## CrMo₈W in P-1, triclinic
PBEsol results
D(E) averaged from about 0.4 eV below to about 0.4 eV above E_F: 0.697 states/eV per atom
modulus of rigidity (Hill average): 127.2 GPa
VRH Young's modulus: 331.8 GPa
highest Γ-point phonon frequency of the simulation cell: 275.2 cm⁻¹
E_mix (ref. Mo₄Cr and Mo₄W, both I4/m): 5.922 meV/atom
isotropic Poisson ratio (VRH): 0.304